Simulation summary

| crystal | space group | theory | C_abs/V of a small sphere in water (400–700 nm) [μm²/μm³] | C_abs/V of a small sphere in water (700–1350 nm) [μm²/μm³] |
|---|---|---|---|---|
| LaRhC2 | #9 | DFT-r2SCAN | 11 | 2.3 |